Within r2SCAN-D4/SMD//B3LYP-D4, ethylenediamine-mediated hydrolysis of the Si–O linkage in the SiO₂ model compound Si(OSiH₃)(OH)₂-OSiH₃ under aqueous conditions (3 further explicit waters, etchant at 1 mol/L, associative path) (remark: this method missed its lab check) is found to have a maximum Gibbs energy rise from the reactants or any minimum to a later transition state at 25 °C of 56.0 kJ/mol and a base-10 logarithm of the per-bond Eyring rate in s⁻¹ at 25 °C and an etchant concentration of 1 mol L⁻¹ of 3.0. the aqueous cleavage of the Si-H bond of Si(OH)-H on an edge of a ten-atom cage cut from silicon and capped with H, as on a (100) face (a cluster model of silicon) by OH⁻ (3 further explicit waters, etchant at 1 mol/L, associative path) was studied in LC-ωPBE-D3(BJ)/SMD//B3LYP-D4 (remark: this method missed its lab check), where its maximum Gibbs energy rise from the reactants or any minimum to a later transition state at 25 °C equals 66.1 kJ/mol and its base-10 logarithm of the per-bond Eyring rate in s⁻¹ at 25 °C and an etchant concentration of 1 mol L⁻¹ equals 1.2. the aqueous cleavage of the Hf-O bond of Hf(OH)3-OAl(OH)2(H2O) (a cluster model of doped or mixed HfO2) by H3PO4 (3 further explicit waters, etchant at 1 mol/L, a path on which the metal first binds the new group) was studied in ωB97M-V/SMD//B3LYP-D4 (remark: this method missed its lab check; the metal has fewer neighbors than in many solids, so may react far more easily than its film; the metal may hold too few waters; ωB97M-V's barriers on metals are below measured ones; forms with a further bridge, which can be much lower, were left out), where its maximum Gibbs energy rise from the reactants or any minimum to a later transition state at 25 °C equals 66.2 kJ/mol and its base-10 logarithm of the per-bond Eyring rate in s⁻¹ at 25 °C and an etchant concentration of 1 mol L⁻¹ equals 1.2. Within LC-ωPBE-D3(BJ)/SMD//B3LYP-D4, the aqueous cleavage of the Ge-O bond of Ge(OH)3-OGeH3 (a cluster model of GeO2) by F⁻ (3 further explicit waters, etchant at 1 mol/L, an alternative to the lowest path found, associative path) (remark: this method missed its lab check) is found to have a maximum Gibbs energy rise from the reactants or any minimum to a later transition state at 25 °C of 81.5 kJ/mol. Within PBE0-D3(BJ)/SMD//B3LYP-D4, the aqueous cleavage of the In-N bond of [In(OH)3-NH2]⁻ (a cluster model of InN in an alkali) by water (3 further explicit waters, in pure water, hydrolysis) (remark: this method missed its lab check; the metal has fewer neighbors than in many solids, so may react far more easily than its film; the metal may hold too few waters; ωB97M-V's barriers on metals are below measured ones) is found to have a maximum Gibbs energy rise from the reactants or any minimum to a later transition state at 25 °C of 25.7 kJ/mol and a lg(k/s⁻¹) per bond from Eyring theory in pure H2O at 25 °C of 8.3. the aqueous B(OH)₂-NHSiH₃ + HF reaction (B–N cleavage, SiBN cluster model) (3 further explicit waters, etchant at 1 mol/L, an alternative to the lowest path found, associative path) was studied in PBE0-D3(BJ)/SMD//B3LYP-D4 (remark: this method missed its lab check), where its maximum Gibbs energy rise from the reactants or any minimum to a later transition state at 25 °C equals 75.2 kJ/mol. the aqueous cleavage of the Si-Si bond of Si(OH)F2-SiH3 (a cluster model of silicon) by OH⁻ (3 further explicit waters, etchant at 1 mol/L, associative path) was studied in ωB97M-V/C-PCM//B3LYP-D4 (remark: this method missed its lab check), where its maximum Gibbs energy rise from the reactants or any minimum to a later transition state at 25 °C equals 45.7 kJ/mol and its base-10 logarithm of the per-bond Eyring rate in s⁻¹ at 25 °C and an etchant concentration of 1 mol L⁻¹ equals 4.8. Within PBE0-D3(BJ)/SMD//B3LYP-D4, the breaking of the Si-O bond in a cluster model of SiGe oxide, SiF₃-OGe(OH)₃, on reaction with HF in the aqueous phase (3 further explicit waters, etchant at 1 mol/L, associative path) (remark: this method missed its lab check) is found to have a maximum Gibbs energy rise from the reactants or any minimum to a later transition state at 25 °C of 32.7 kJ/mol and a base-10 logarithm of the per-bond Eyring rate in s⁻¹ at 25 °C and an etchant concentration of 1 mol L⁻¹ of 7.1. Within LC-ωPBE-D3(BJ)/SMD//B3LYP-D4, the splitting of TaO(OH)₂-OTaO(OH)₂ (Ta₂O₅ model cluster) at the Ta–O bond by H₂O₂ (its O–O bond remaining unbroken) under aqueous conditions (3 further explicit waters, etchant at 1 mol/L, an alternative to the lowest path found, a path on which the metal first binds the new group) (remark: this method missed its lab check; the metal has fewer neighbors than in many solids, so may react far more easily than its film; the metal may hold too few waters; ωB97M-V's barriers on metals are below measured ones; forms with a further bridge, which can be much lower, were left out) is found to have a maximum Gibbs energy rise from the reactants or any minimum to a later transition state at 25 °C of 68.7 kJ/mol. Within LC-ωPBE-D3(BJ)/SMD//B3LYP-D4, Mo–O bond breaking mediated by two HF in the MoO₃ model compound MoO₂(OH)-OMoO₂OH in water (3 further explicit waters, etchant at 1 mol/L, its parts already together, a path on which the metal first binds the new group) (remark: this method missed its lab check; the metal has fewer neighbors than in many solids, so may react far more easily than its film; the metal may hold too few waters; ωB97M-V's barriers on metals are below measured ones; forms with a further bridge, which can be much lower, were left out) is found to have a maximum Gibbs energy rise from the reactants or any minimum to a later transition state at 25 °C of 36.9 kJ/mol and a log10 of the pseudo-first-order Eyring rate constant per bond in s⁻¹ at 25 °C and 1 mol/L preassociated etchant of 6.3. Within r2SCAN-D4/SMD//B3LYP-D4, the aqueous cleavage of the Ge-O bond of GeH2(SiH3)-OH (a cluster model of SiGe) by HF2⁻ (3 further explicit waters, etchant at 1 mol/L, an alternative to the lowest path found, associative path) (remark: this method missed its lab check; rough, as a constrained structure stands in for a saddle) is found to have a maximum Gibbs energy rise from the reactants or any minimum to a later transition state at 25 °C of 46.1 kJ/mol. the aqueous Si(NH₂)₃-N(CH₃)₂ + HF₂⁻ reaction (Si–N cleavage, SiCN cluster model) (3 further explicit waters, etchant at 1 mol/L, associative path) was studied in ωB97M-V/C-PCM//B3LYP-D4 (remark: this method missed its lab check; ωB97M-V's Si-N barriers are far below those from measured etch rates), where its maximum Gibbs energy rise from the reactants or any minimum to a later transition state at 25 °C equals 41.6 kJ/mol and its base-10 logarithm of the per-bond Eyring rate in s⁻¹ at 25 °C and an etchant concentration of 1 mol L⁻¹ equals 5.5. Within DLPNO-CCSD(T)/CBS//B3LYP-D4 plus ωB97M-V/SMD solvation, the aqueous cleavage of the Si-O bond of SiF3-OSiH3 (a cluster model of SiO2) by NH3 (3 further explicit waters, etchant at 1 mol/L, associative path) (remark: this method missed its lab check) is found to have a Gibbs free energy of activation ΔG‡ at 25 °C for the greatest climb from the reactants or any previously reached minimum (whether or not on the path) of 74.8 kJ/mol and a base-10 logarithm of the per-bond Eyring rate in s⁻¹ at 25 °C and an etchant concentration of 1 mol L⁻¹ of -0.3. the aqueous cleavage of the Si-O bond of SiF3-OPO(OH)2 (a cluster model of phosphosilicate glass) by HF2⁻ (3 further explicit waters, etchant at 1 mol/L, associative path) was studied in ωB97M-V/C-PCM//B3LYP-D4 (remark: this method missed its lab check), where its maximum Gibbs energy rise from the reactants or any minimum to a later transition state at 25 °C equals 34.7 kJ/mol and its base-10 logarithm of the per-bond Eyring rate in s⁻¹ at 25 °C and an etchant concentration of 1 mol L⁻¹ equals 6.7. the aqueous SiF₃-OSiH₃ + OH⁻ reaction (Si–O cleavage, SiO₂ cluster model) (3 further explicit waters, etchant at 1 mol/L, associative path) was studied in ωB97M-V/SMD//B3LYP-D4 (remark: this method missed its lab check), where its maximum Gibbs energy rise from the reactants or any minimum to a later transition state at 25 °C equals 66.0 kJ/mol and its base-10 logarithm of the per-bond Eyring rate in s⁻¹ at 25 °C and an etchant concentration of 1 mol L⁻¹ equals 1.2. Within ωB97M-V/SMD//B3LYP-D4, the aqueous cleavage of the Si-H bond of Si-H at a corner of a ten-atom cage cut from silicon and capped with H, as on a (111) face (a cluster model of silicon) by HF2⁻ (3 further explicit waters, etchant at 1 mol/L, associative path) (remark: this method missed its lab check) is found to have a maximum Gibbs energy rise from the reactants or any minimum to a later transition state at 25 °C of 123.5 kJ/mol, a base-10 logarithm of the per-bond Eyring rate in s⁻¹ at 25 °C and an etchant concentration of 1 mol L⁻¹ of -8.8 and an Eyring log(k_2/M⁻¹ s⁻¹) per bond at 25 °C and infinite dilution of -8.8. Within ωB97M-V/C-PCM//B3LYP-D4, aqueous Si-O scission with the H₃PO₄/H₃O⁺ pair as the etchant (Si(OSiH₃)(OH)₂-OSiH₃ cluster for SiO₂) (3 further explicit waters, etchant at 1 mol/L, its parts already together, an alternative to the lowest path found, associative path) (remark: this method missed its lab check) is found to have a maximum Gibbs energy rise from the reactants or any minimum to a later transition state at 25 °C of 73.3 kJ/mol. the aqueous cleavage of the Ge-H bond of GeH(GeH3)2-H (a cluster model of germanium) by water (helped by HF) (3 further explicit waters, etchant at 1 mol/L, direct path with no adduct) was studied in LC-ωPBE-D3(BJ)/SMD//B3LYP-D4 (remark: this method missed its lab check; ωB97M-V's barriers for Ge and SiGe are far above those from measured etch rates), where its maximum Gibbs energy rise from the reactants or any minimum to a later transition state at 25 °C equals 155.6 kJ/mol and its base-10 logarithm of the per-bond Eyring rate in s⁻¹ at 25 °C and an etchant concentration of 1 mol L⁻¹ equals -14.5. Within ωB97M-V/C-PCM//B3LYP-D4, H₃O⁺-mediated hydrolysis of the Si–O bond of the SiO_xN_y model cluster SiF₃-OSi(NH₂)₃ in water (3 further explicit waters, etchant at 1 mol/L, associative path) (remark: this method missed its lab check) is found to have a maximum Gibbs energy rise from the reactants or any minimum to a later transition state at 25 °C of 27.2 kJ/mol and a base-10 logarithm of the per-bond Eyring rate in s⁻¹ at 25 °C and an etchant concentration of 1 mol L⁻¹ of 8.0. the aqueous cleavage of the Si-Si bond of Si(SiH3)(OH)2-SiH3 (a cluster model of silicon) by HCl (3 further explicit waters, etchant at 1 mol/L, its parts already together, direct path with no adduct) was studied in ωB97M-V/SMD//B3LYP-D4 (remark: this method missed its lab check), where its maximum Gibbs energy rise from the reactants or any minimum to a later transition state at 25 °C equals 106.4 kJ/mol and its log10 of the pseudo-first-order Eyring rate constant per bond in s⁻¹ at 25 °C and 1 mol/L preassociated etchant equals -5.9. the aqueous oxidation of the Si-Si bond of Si(OH)-Si under the dimer of a nine-atom cage cut from Si(100) and capped with H (a cluster model of silicon) by HO2⁻ (3 further explicit waters, etchant at 1 mol/L, multistep oxidation) was studied in ωB97M-V/SMD//B3LYP-D4 (remark: this method missed its lab check), where its maximum Gibbs energy rise from the reactants or any minimum to a later transition state at 25 °C equals 30.9 kJ/mol and its base-10 logarithm of the per-bond Eyring rate in s⁻¹ at 25 °C and an etchant concentration of 1 mol L⁻¹ equals 7.4. Within LC-ωPBE-D3(BJ)/SMD//B3LYP-D4, the aqueous reaction SiF₃-CH₃ + H2O (Si–C cleavage, low-k organosilicate cluster model) (2 further explicit waters, in pure water, associative path) (remark: this method missed its lab check) is found to have a maximum Gibbs energy rise from the reactants or any minimum to a later transition state at 25 °C of 155.0 kJ/mol and a lg(k/s⁻¹) per bond from Eyring theory in pure H2O at 25 °C of -14.4. the aqueous cleavage of the Si-N bond of Si(OH)3-NH2 (a cluster model of silicon nitride) by H3PO4 (2 further explicit waters, etchant at 1 mol/L, associative path) was studied in ωB97M-V/C-PCM//B3LYP-D4 (remark: this method missed its lab check; ωB97M-V's Si-N barriers are far below those from measured etch rates), where its maximum Gibbs energy rise from the reactants or any minimum to a later transition state at 25 °C equals 25.1 kJ/mol and its base-10 logarithm of the per-bond Eyring rate in s⁻¹ at 25 °C and an etchant concentration of 1 mol L⁻¹ equals 8.4. Within LC-ωPBE-D3(BJ)/SMD//B3LYP-D4, the aqueous cleavage of the Si-Cl bond of Si(OSiH3)2(OH)-Cl (a cluster model of SiO2 with leftover Cl) by F⁻ (3 further explicit waters, etchant at 1 mol/L, an alternative to the lowest path found, direct path with no adduct) (remark: this method missed its lab check) is found to have a maximum Gibbs energy rise from the reactants or any minimum to a later transition state at 25 °C of 46.3 kJ/mol. Within r2SCAN-D4/SMD//B3LYP-D4, the aqueous cleavage of the Sn-O bond of Sn(OH)3-OSn(OH)2CH3 (a cluster model of a tin-oxo resist) by H3PO4 (3 further explicit waters, etchant at 1 mol/L, an alternative to the lowest path found, a path on which the metal first binds the new group) (remark: this method missed its lab check; rough, as a constrained structure stands in for a saddle; the metal has fewer neighbors than in many solids, so may react far more easily than its film; the metal may hold too few waters; ωB97M-V's barriers on metals are below measured ones; forms with a further bridge, which can be much lower, were left out) is found to have a maximum Gibbs energy rise from the reactants or any minimum to a later transition state at 25 °C of 51.0 kJ/mol. F⁻-induced Si–N bond scission in the SiCN model cluster Si(NH₂)₃-N(CH₃)₂ in water (3 further explicit waters, etchant at 1 mol/L, associative path) was studied in PBE0-D3(BJ)/SMD//B3LYP-D4 (remark: this method missed its lab check; ωB97M-V's Si-N barriers are far below those from measured etch rates), where its maximum Gibbs energy rise from the reactants or any minimum to a later transition state at 25 °C equals 74.3 kJ/mol and its base-10 logarithm of the per-bond Eyring rate in s⁻¹ at 25 °C and an etchant concentration of 1 mol L⁻¹ equals -0.2. the aqueous reaction Si(OSiH₃)₂(NH₂)-NHSiH₃ + H2O (Si-N bond cleavage, silicon oxynitride cluster model) (3 further explicit waters, in pure water, associative path) was studied in LC-ωPBE-D3(BJ)/SMD//B3LYP-D4 (remark: this method missed its lab check; ωB97M-V's Si-N barriers are far below those from measured etch rates), where its maximum Gibbs energy rise from the reactants or any minimum to a later transition state at 25 °C equals 82.6 kJ/mol and its lg(k/s⁻¹) per bond from Eyring theory in pure H2O at 25 °C equals -1.7. the aqueous GeH₂(SiH₃)-OH + HCl reaction (Ge–O cleavage, SiGe cluster model) (3 further explicit waters, etchant at 1 mol/L, its parts already together, associative path) was studied in ωB97M-V/SMD//B3LYP-D4 (remark: this method missed its lab check), where its maximum Gibbs energy rise from the reactants or any minimum to a later transition state at 25 °C equals 23.6 kJ/mol and its log10 of the pseudo-first-order Eyring rate constant per bond in s⁻¹ at 25 °C and 1 mol/L preassociated etchant equals 8.7. Within PBE0-D3(BJ)/SMD//B3LYP-D4, the aqueous cleavage of the Si-O bond of Si(CH3)3-OSiH3 (a cluster model of a low-k organosilicate) by HO2⁻ (keeping its O-O bond) (3 further explicit waters, etchant at 1 mol/L, associative path) (remark: this method missed its lab check) is found to have a maximum Gibbs energy rise from the reactants or any minimum to a later transition state at 25 °C of 68.5 kJ/mol and a base-10 logarithm of the per-bond Eyring rate in s⁻¹ at 25 °C and an etchant concentration of 1 mol L⁻¹ of 0.8. Within ωB97M-V/SMD//B3LYP-D4, the oxidation of the Si–Ge bond in the SiGe cluster model SiH₂(OH)-Ge(SiH₃)₃ by H₂O₂ in aqueous solution (3 further explicit waters, etchant at 1 mol/L, an alternative to the lowest path found, multistep oxidation) (remark: this method missed its lab check; ωB97M-V's barriers for Ge and SiGe are far above those from measured etch rates) is found to have a maximum Gibbs energy rise from the reactants or any minimum to a later transition state at 25 °C of 93.6 kJ/mol. Within ωB97M-V/SMD//B3LYP-D4, the aqueous cleavage of the Zr-O bond of ZrF3-OZr(OH)3 (a cluster model of ZrO2) by HF with H3O⁺ (3 further explicit waters, etchant at 1 mol/L, its parts already together, a path on which the metal first binds the new group) (remark: this method missed its lab check; the metal has fewer neighbors than in many solids, so may react far more easily than its film; the metal may hold too few waters; ωB97M-V's barriers on metals are below measured ones; forms with a further bridge, which can be much lower, were left out) is found to have a maximum Gibbs energy rise from the reactants or any minimum to a later transition state at 25 °C of 59.7 kJ/mol and a log10 of the pseudo-first-order Eyring rate constant per bond in s⁻¹ at 25 °C and 1 mol/L preassociated etchant of 2.3. In(OH)₂(H₂O)–NH₂ + H2O (aqueous In–N cleavage, InN cluster model) (3 further explicit waters, in pure water, hydrolysis) was studied in ωB97M-V/SMD//B3LYP-D4 (remark: this method missed its lab check; the metal has fewer neighbors than in many solids, so may react far more easily than its film; the metal may hold too few waters; ωB97M-V's barriers on metals are below measured ones), where its maximum Gibbs energy rise from the reactants or any minimum to a later transition state at 25 °C equals 41.7 kJ/mol and its lg(k/s⁻¹) per bond from Eyring theory in pure H2O at 25 °C equals 5.5.